First-principles data

GeSe3Tl2 [No. 2] by r2SCAN meta-GGA → volume 30.5 Å³/atom
Be2CdTe3 [No. 9] by r2SCAN+rVV10 → formation energy -0.45 eV/atom
CdZn2Se3 [Cc] by r2SCAN meta-GGA → volume 24.6 Å³/atom
GeTa2 [No. 140] by r2SCAN meta-GGA → formation energy -0.33 eV/atom